| Formula | System | Method | Remark | Reactive adsorption energy from the gas (negative if exothermic) [eV] |
|---|---|---|---|---|
| adsorbed AsH₃ on unpassivated Si(100) with a p(2×2) buckled-dimer reconstruction | coverage 0.85 per nm², reacted: split into AsH2 (on Si) and H (on Si), 1 As-H bond opened | r2SCAN+rVV10 | this method missed its lab check; other products may be lower | -2.23 |
| XeF₂ adsorbed on the clean α-Al₂O₃(0001) surface | coverage 0.73 per nm², reacted: split into Xe (on Al) and 2 × F (on Al), 2 Xe-F bonds opened | r2SCAN+rVV10 | not checked against measurements; other products may be lower | -4.07 |
| hydroxylated monoclinic HfO₂(1̄11) (2.3 terminal OH and 2.3 bridging OH per nm²) with adsorbed XeF₂ | coverage 0.76 per nm², reacted: split into Xe (on Hf) and 2 × F (on Hf), 2 Xe-F bonds opened | RPBE-D3//r2SCAN+rVV10 | not checked against measurements; other products may be lower | -2.84 |
| Hf(NEtMe)4 adsorbed on α-quartz SiO2(0001) with 9.7 geminal silanols per nm² | coverage 0.70 per nm², reacted: HfC12H33N4 (with H from the surface, on O), 1 C-H bond opened and 1 N-H bond formed | ωB97M-V//r2SCAN+rVV10 | the same calculation in r2SCAN+rVV10 missed its lab check; other products may be lower | -2.13 |